B3LYP-D4/C-PCM predicts that the second intermediate in the aqueous cleavage of the Ti-O bond of Ti(OH)3-OTi(OH)3 (a cluster model of TiO2) by oxalic acid (3 further explicit waters, etchant at 1 mol/L, a path on which the metal first binds the new group; at this point: with the bond whole and a new group other than water on the metal) has a distance between the central Ti and the leaving O of 1.861 Å.
B3LYP-D4/C-PCM predicts that the TS of water-induced Ti–O bond cleavage in Ti(OH)3–OTi(OH)3, a TiO2 cluster model, in aqueous solution (no further explicit waters, etchant at 1 mol/L, hydrolysis; at this point: Ti-O breaks) has a distance between the central Ti and the leaving O of 2.867 Å and an imaginary frequency (absolute value) of 75 cm^-1.